compound, system, method, remark, result
"aqueous conversion of [CeF(H2O)7]²⁺ (distorted dodecahedral, doublet) to [CeF(H2O)8]²⁺ (tricapped trigonal prismatic, doublet)", balanced by liquid water, LC-ωPBE-D3(BJ)/SMD//B3LYP-D4 with no outer waters, not checked against measurements, standard free energy change ΔG° at 25 °C 11.1 kJ mol⁻¹
amorphous InGaZnO4 cooled from the melt at 3 K/ps, "O atom (neighbours Ga at 1.82 Å (which has 4 O), Ga at 1.86 Å (4 O), In at 2.23 Å (6 O)), defect-free, quenched sample 4, 1 eV broadening, energy scale calibrated to ZnO's measured peak", r²SCAN with half a core hole, such values missed their lab check; a learned potential made the glass, oxygen K-edge XAS onset (0.25 Mb cross-section threshold) 532.18 eV; center of gravity of the O K-edge absorption from 528 to 548 eV 539.05 eV; oxygen K-edge absorption peak energy (1st of 2 peaks) 535.1 eV; energy of the 2nd of 2 peaks in the O K-edge XANES 538.3 eV